DFT results

Compound; Space group; System; Functional; Remark; Result
IrRh(001) surface; Pmmn; 10.8 Å thick film; rev-vdW-DF2; -; average DOS within approximately ±0.2 eV of the Fermi level 1.302 states/eV per atom
Hf3FeRh2(110) surface; P4/mmm; 8.8 Å thick film; GGA-PBEsol; doubtful; "average DOS within approximately ±0.2 eV of the Fermi level 0.579 states/eV per atom; maximum spin magnetic moment on a single atom 0.000 μB"
MgScCu2Ga2; P-3m1; (11-20) surface, 4.2 Å film; HISS+SOC; -; average DOS within approximately ±0.2 eV of the Fermi level 0.432 states/eV per atom
L12 Co3Pd(111) surface; -; 4.1 Å thick film; GGA-PBEsol; -; "average DOS within approximately ±0.2 eV of the Fermi level 1.083 states/eV per atom; spin polarisation near the Fermi level -77.89 %; maximum spin magnetic moment on a single atom 1.792 μB"
CaRhSi(100) surface; P4/nmm; 4.1 Å thick film; mBEEF; -; average DOS within approximately ±0.2 eV of the Fermi level 0.885 states/eV per atom
La3AuAg3(010) surface; Imm2; 9.4 Å thick film; r2SCAN+SOC; -; average DOS within approximately ±0.2 eV of the Fermi level 0.998 states/eV per atom
Sr4Mg3Al; P4/mmm; -; HSE; -; average DOS within approximately ±0.2 eV of the Fermi level 0.657 states/eV per atom
Ta2CrS5Se; Cm; two-dimensional structure, 1L; rVV10; -; "average DOS within approximately ±0.2 eV of the Fermi level 0.473 states/eV per atom; spin polarisation near the Fermi level -95.61 %; maximum spin magnetic moment on a single atom 1.744 μB"
Sc2CuGa2; P4/mbm; (100) surface, 12.9 Å film; r²SCAN; -; average DOS within approximately ±0.2 eV of the Fermi level 0.717 states/eV per atom
Sr2Cu3O5(100) surface; Cmmm; 3.9 Å thick film; r2SCAN+D3(BJ); -; average DOS within approximately ±0.2 eV of the Fermi level 0.451 states/eV per atom
CrB-type LaGa; Cmcm; (100) surface, 4.5 Å film; GGA-PBEsol; -; average DOS within approximately ±0.2 eV of the Fermi level 1.070 states/eV per atom
LiYbCu2P2(10-10) surface; P-3m1; 3.4 Å thick film; HSE; doubtful; average DOS within approximately ±0.2 eV of the Fermi level 0.435 states/eV per atom
Y2SbTe; P4/mmm; -; HISS+SOC; -; "average DOS within approximately ±0.2 eV of the Fermi level 0.309 states/eV per atom; ⟨vF⟩ 8.595 10⁵ m/s"
LaIr2B2C; I4/mmm; -; vdW-DF-cx; -; average DOS within approximately ±0.2 eV of the Fermi level 0.404 states/eV per atom
LuZnSn2; -; (100) film, about 8 Å thick; HSE; doubtful; average DOS within approximately ±0.2 eV of the Fermi level 0.458 states/eV per atom
YbIn3; -; (111) film, about 8 Å thick, with Pb for the outermost In; MS-B86bl; doubtful; average DOS within approximately ±0.2 eV of the Fermi level 0.167 states/eV per atom